DFT results

Cr3Se4, atomically thin sheet, uniaxial strain of -1% parallel to the shortest primitive vector by PBEsol => average nearest-neighbour interatomic distance 2.495 angstrom, height difference Δz between the highest and lowest atoms 9.068 angstrom, shortest Se–neighbor distance in the first coordination shell 2.431 angstrom, longest Se bond length in the first coordination shell 2.677 angstrom, lateral strain ε_lat (in-plane) 0.249 %
Ca2HfRuO6 in I4/m, No. 87, fixed Sr2HfRuO6 cell by PBEsol => average nearest-neighbour interatomic distance 2.102 angstrom, avg. NN distance at the Ca site (12 neighbors) 2.834 angstrom
Hf3CrN4 in Pm-3m, on the lattice of Hf3TiN4 by PBE => average nearest-neighbour interatomic distance 2.243 angstrom, avg. NN distance at the Cr site (6 neighbors) 2.243 angstrom
ZnSiS3, atomically thin sheet by rev-vdW-DF2 => average nearest-neighbour interatomic distance 2.311 angstrom, height difference Δz between the highest and lowest atoms 5.968 angstrom, length of lattice vector a 3.478 angstrom, avg. NN distance at the Zn site (3 neighbors) 2.204 angstrom
TlAlF4 in P4/mmm, +3% uniaxial strain along [001], other dimensions held by PBEsol => average nearest-neighbour interatomic distance 2.000 angstrom, shortest Al–neighbor distance in the first coordination shell 1.799 angstrom, longest Al bond length in the first coordination shell 1.823 angstrom
Y4ZnAs4O in P-43m, No. 215, fixed Y4ZnP4O cell by PBEsol => average nearest-neighbour interatomic distance 2.284 angstrom, average first-shell bond length around the As site 2.348 angstrom
SnSi4C5 in P3m1, No. 156, +2% strain along [0001], no Poisson relaxation by PBEsol => average nearest-neighbour interatomic distance 1.926 angstrom, shortest C–neighbor distance in the first coordination shell 1.868 angstrom, longest C bond length in the first coordination shell 2.063 angstrom
MgCdZn2Si2O8 in C2, No. 5, -1.5% (010) biaxial strain, out-of-plane dimension fixed by r2SCAN => average nearest-neighbour interatomic distance 1.732 angstrom, shortest Cd–neighbor distance in the first coordination shell 2.118 angstrom, longest Cd bond length in the first coordination shell 2.131 angstrom